According to ωB97X-D3(BJ), the metathesis reaction BHBr<sub>2</sub> + AlH<sub>3</sub> → BH<sub>2</sub>Br + AlH<sub>2</sub>Br in the gas phase has a first reactant's reacting B–Br bond length of 1.89 angstrom, a Mayer bond order of the reacting B-Br bond in the first reactant of 1.34, a Hirshfeld charge of B in the first reactant of 0.12 e, a length of the reacting Al–H bond in the second reactant of 1.59 angstrom, a Mayer bond order (MBO) of the reactive Al–H bond in the second reactant of 0.95 and a Hirshfeld charge at the Al center of the second reactant of 0.49 e.
At the ωB97X-D3(BJ) level, the post-reaction complex of the ligand exchange BHBr<sub>2</sub> + AlH<sub>3</sub> → BH<sub>2</sub>Br + AlH<sub>2</sub>Br in the gas phase (calculated as a singlet) shows a r(B–Br) of the scissile bond of 3.87 angstrom, a Mayer bond order of the B–Br bond broken in the reaction of 0.00, a r(Al–H) of the scissile bond of 3.11 angstrom, a Mayer bond order of the Al–H bond broken in the reaction of 0.00, a separation of the boron and hydrogen atoms between which the reaction forms a bond of 1.19 angstrom and a B–H Mayer BO (bond made in the reaction) of 0.99.
At the ωB97X-D3(BJ) level, the insertion reaction BBr<sub>3</sub> + SiF<sub>2</sub> → BBr<sub>2</sub>SiBrF<sub>2</sub> in the gas phase shows a first reactant's reacting B–Br bond length of 1.89 angstrom, a Mayer bond order of the reacting B-Br bond in the first reactant of 1.38 and a Hirshfeld charge of B in the first reactant of 0.09 e.
At the ωB97X-D3(BJ) level, the gas-phase protolysis BBr2OCH3 + CH3OH → BBr(OCH3)2 + HBr shows a first reactant's reacting B–Br bond length of 1.91 angstrom, a Mayer bond order of the reacting B-Br bond in the first reactant of 1.29, a Hirshfeld charge of B in the first reactant of 0.17 e, a length of the reacting H–O bond in the second reactant of 0.96 angstrom and a Mayer bond order (MBO) of the reactive H–O bond in the second reactant of 0.98.